{"compound": "Cs2AgCdF6", "space_group": "#139", "method": "r²SCAN", "Cs-site V_zz [×10²¹ V/m²]": 1.71, "asymmetry parameter of the electric field gradient at Cs": 0.00, "Cs quadrupolar coupling constant C_Q (absolute value) [MHz]": 0.141, "highest nuclear quadrupole resonance frequency of cesium [MHz]": 0.030, "Ag-site V_zz [×10²¹ V/m²]": -16.4, "asymmetry parameter of the electric field gradient at Ag": 0.00}
{"compound": "Sr4HgF10", "space_group": "I4/m", "method": "r²SCAN", "Sr-site V_zz [×10²¹ V/m²]": 0.62, "asymmetry parameter of the electric field gradient at Sr": 0.82, "Sr quadrupolar coupling constant C_Q (absolute value) [MHz]": 4.61, "highest nuclear quadrupole resonance frequency of strontium [MHz]": 0.725}
{"compound": "Ta6VW5", "space_group": "#71", "method": "r²SCAN", "V-site V_zz [×10²¹ V/m²]": 0.33, "asymmetry parameter of the electric field gradient at V": 0.59, "V quadrupolar coupling constant C_Q (absolute value) [MHz]": 0.413, "highest nuclear quadrupole resonance frequency of vanadium [MHz]": 0.085}
{"compound": "Li3Cu2Ge2", "space_group": "#166", "method": "r²SCAN", "Cu-site V_zz [×10²¹ V/m²]": 3.51, "asymmetry parameter of the electric field gradient at Cu": 0.00, "Cu quadrupolar coupling constant C_Q (absolute value) [MHz]": 18.7, "highest nuclear quadrupole resonance frequency of copper [MHz]": 9.33, "Ge-site V_zz [×10²¹ V/m²]": 12.7, "asymmetry parameter of the electric field gradient at Ge": 0.00}
{"compound": "Na2Li3AuO4", "space_group": "C2/m", "method": "r²SCAN", "Na-site V_zz [×10²¹ V/m²]": -2.16, "asymmetry parameter of the electric field gradient at Na": 0.26, "Na quadrupolar coupling constant C_Q (absolute value) [MHz]": 5.44, "highest nuclear quadrupole resonance frequency of sodium [MHz]": 2.75, "O-site V_zz [×10²¹ V/m²]": 13.1, "asymmetry parameter of the electric field gradient at O": 0.15}
{"compound": "RaGdCuS3", "space_group": "#63", "method": "r²SCAN", "Cu-site V_zz [×10²¹ V/m²]": -1.52, "asymmetry parameter of the electric field gradient at Cu": 0.26, "Cu quadrupolar coupling constant C_Q (absolute value) [MHz]": 8.10, "highest nuclear quadrupole resonance frequency of copper [MHz]": 4.09}
{"compound": "Sc4CPS2", "space_group": "P2/m", "method": "r²SCAN", "C-site V_zz [×10²¹ V/m²]": -0.11, "asymmetry parameter of the electric field gradient at C": 0.98, "P-site V_zz [×10²¹ V/m²]": -0.42, "asymmetry parameter of the electric field gradient at P": 0.85}
{"compound": "C17H14ClN3O4", "space_group": "#15", "method": "r2SCAN+rVV10", "Cl-site V_zz [×10²¹ V/m²]": -0.157, "asymmetry parameter of the electric field gradient at Cl": 0.81, "Cl quadrupolar coupling constant C_Q (absolute value) [MHz]": 0.310, "highest nuclear quadrupole resonance frequency of chlorine [MHz]": 0.171}
{"compound": "PtSi64", "space_group": "#215", "method": "r²SCAN", "Pt-site V_zz [×10²¹ V/m²]": 0.00}
{"compound": "BaAg2Al5", "space_group": "#71", "method": "r²SCAN", "Ba-site V_zz [×10²¹ V/m²]": 6.50, "asymmetry parameter of the electric field gradient at Ba": 0.26, "Ba quadrupolar coupling constant C_Q (absolute value) [MHz]": 37.1, "highest nuclear quadrupole resonance frequency of barium [MHz]": 18.8, "Ag-site V_zz [×10²¹ V/m²]": 0.91, "asymmetry parameter of the electric field gradient at Ag": 0.53}
{"compound": "V4Fe", "space_group": "#12", "method": "r²SCAN", "Fe-site V_zz [×10²¹ V/m²]": 0.94, "asymmetry parameter of the electric field gradient at Fe": 0.71}
{"compound": "Mg2MnN2", "space_group": "C2/m", "method": "r²SCAN", "Mn-site V_zz [×10²¹ V/m²]": -12.8, "asymmetry parameter of the electric field gradient at Mn": 0.41, "Mn quadrupolar coupling constant C_Q (absolute value) [MHz]": 102, "highest nuclear quadrupole resonance frequency of manganese [MHz]": 29.7}
{"compound": "Ba4Mn3ThO12", "space_group": "R-3m", "method": "r2SCAN+U", "Th-site V_zz [×10²¹ V/m²]": -14.4, "asymmetry parameter of the electric field gradient at Th": 0.04, "Th quadrupolar coupling constant C_Q (absolute value) [MHz]": 1081, "highest nuclear quadrupole resonance frequency of thorium [MHz]": 324}
{"compound": "CuHPO3·2H2O", "space_group": "#19", "method": "r²SCAN", "Cu-site V_zz [×10²¹ V/m²]": -16.8, "asymmetry parameter of the electric field gradient at Cu": 0.06, "Cu quadrupolar coupling constant C_Q (absolute value) [MHz]": 89.6, "highest nuclear quadrupole resonance frequency of copper [MHz]": 44.8, "P-site V_zz [×10²¹ V/m²]": -2.51, "asymmetry parameter of the electric field gradient at P": 0.25}
{"compound": "Hg2TeSe", "space_group": "I-42d", "method": "r2SCAN+rVV10", "Te-site V_zz [×10²¹ V/m²]": -2.64, "asymmetry parameter of the electric field gradient at Te": 0.00, "Se-site V_zz [×10²¹ V/m²]": 1.87, "asymmetry parameter of the electric field gradient at Se": 0.00}
{"compound": "Ag2NiO2", "space_group": "#12", "method": "r²SCAN", "O-site V_zz [×10²¹ V/m²]": 2.33, "asymmetry parameter of the electric field gradient at O": 0.33, "O quadrupolar coupling constant C_Q (absolute value) [MHz]": 1.44, "highest nuclear quadrupole resonance frequency of oxygen [MHz]": 0.424}